With hybrid DFT (HSE06), we obtain for Ta4B3P (space group R-3m, no. 166) a formation enthalpy of -0.8 eV/atom.

With DFT (LDA), we obtain for Ti2Co4InAl (space group P4/mmm, no. 123) (remark: doubtful: it includes the strain energy of another functional's geometry) a formation enthalpy of -0.4 eV/atom.

Calculations on TiNi5 (space group P6_3/mmc, no. 194) with DFT (LDA) (remark: doubtful: it includes the strain energy of another functional's geometry) yield a formation enthalpy of -0.2 eV/atom.

Calculations on RbSrSb (space group P6_3/mmc, no. 194) with DFT (r2SCAN) yield a formation enthalpy of -0.9 eV/atom.

With hybrid DFT (HSE06), we obtain for Ta3CoNi2Si3 (space group P3m1, no. 156) (remark: doubtful: it includes the strain energy of another functional's geometry) a formation enthalpy of -0.2 eV/atom.

In experiments on MgTe (wurtzite (B4), P63mc), the formation enthalpy is -208 kJ/mol (298 K). Calculations on zincblende magnesium telluride with RPA@r2SCAN yield a formation enthalpy of -1.1 eV/atom.

With vdW-DF, we obtain for Pt5NiSb (space group P4/mmm, no. 123) (remark: doubtful: it includes the strain energy of another functional's geometry) a formation enthalpy of 0.0 eV/atom.

With vdW-DF2, we obtain for NaPb4Ta3O12 (space group Im-3m) (remark: doubtful: it includes the strain energy of another functional's geometry) a formation enthalpy of -2.3 eV/atom.

Calculations on Cu3Ag6In2 (space group C2/m, no. 12) with rVV10 (remark: doubtful: it includes the strain energy of another functional's geometry) yield a formation enthalpy of 0.1 eV/atom.

With hybrid DFT (HSE06), we obtain for CrCd3 (space group Pm-3m) (remark: not the ground state; doubtful: it includes the strain energy of another functional's geometry) a formation enthalpy of 0.0 eV/atom.

Calculations on Zr3Ti3Ga2 (space group P-6m2, no. 187) with DFT (r2SCAN) yield a formation enthalpy of -0.3 eV/atom.

Calculations on Fe2Co2Pd3 (space group R3m, no. 160) with hybrid DFT (HSE06) (remark: doubtful: it includes the strain energy of another functional's geometry) yield a formation enthalpy of -0.2 eV/atom.

Calculations on Ag2CdGeS2Se2 (space group Fmm2, no. 42) with DFT (r2SCAN) yield a formation enthalpy of -0.4 eV/atom.

Calculations on V5Ru4Co (space group P4/mmm, no. 123) with BLYP (remark: doubtful: it includes the strain energy of another functional's geometry) yield a formation enthalpy of -0.2 eV/atom.

With hybrid DFT (HSE06), we obtain for NaFeCr2O8 (space group C2/m, no. 12) a formation enthalpy of -1.6 eV/atom.

With hybrid DFT (HSE06), we obtain for Cs2PbF2Br4 (space group I4/mmm) a formation enthalpy of -1.6 eV/atom.